First-principles data

Li4Mn3Ge2P6 [C222] / r²SCAN / computed energy band gap: 0.00 eV